Calculated properties

formula & symmetry & system & method & remark & result \\
\hline
amorphous In-Ga-O with In:Ga = 1:2 & - & In atom (bonded to 6 O; 3.68 Å from the defect) at interstitial H (charge -1; as H on metal; nearest metals Ga at 1.6 Å, In at 2.1 Å, Ga at 2.8 Å, Ga at 2.8 Å and Ga at 2.8 Å) & DFT (r2SCAN) & such values missed their lab check, which had only other elements; a learned potential made the glass; usually not the lowest form at this charge; the sign means little, as η is near 1 & quadrupole coupling C_Q of ¹¹⁵In 121 MHz; field-gradient asymmetry η 0.96 \\
IrAl & Pm-3m & K migration by the vacancy mechanism, on Al's site, paired with a vacancy of Al & RPBE on r2SCAN geometries & the same calculation in r2SCAN missed its lab check; may not be converged with the cell's size; an upper bound & activation energy of diffusion at a fixed vacancy concentration 2.26 eV \\